Task: estimate the PBEsol result for Lu1 Nb1 O1 S3 (C2, monoclinic) (remark: doubtful: the cell and its end members may not have kept one structure).
Answer: ΔE_mix vs. C2/c LuNbO4 and C2/c LuNbS4 140.0 meV atom⁻¹